| Compound | Case | Method | Remark | Result |
|---|---|---|---|---|
| Cl-covered Si(001)-2×1, strained by +1.5% in its plane | reaction GeH4(g) + Cl* → H* + GeH3Cl(g) (exchange with a surface group; the two bonds swap partners) at a surface Si atom, 2.44 nm² cell | rev-vdW-DF2//r2SCAN+rVV10 | not checked against measurements | Ea (relative to the adsorbed state) 1.46 eV; relative energy of the transition state (zero = separated reactants) 1.34 eV; barrier for the back reaction of the adsorbed products 1.15 eV; overall activation energy, largest rise from any state to a later one, with desorption included 1.46 eV |
| amorphous SiO2 with 4.1 OH per nm² | reaction O-H* + RuCp2 → O-Ru(C5H5)* + CpH (RuCp2 = bis(cyclopentadienyl)ruthenium), 1.45 nm² cell | rev-vdW-DF2//r2SCAN+rVV10 | r2SCAN+rVV10 missed its lab check on barriers; one patch of a glass that a learned potential made; the adsorbed and transition states count from slightly different forms of the surface; the reference surface relaxed to a lower form; the slab has a lower form | activation energy Ea referenced to the adsorbed state 1.57 eV |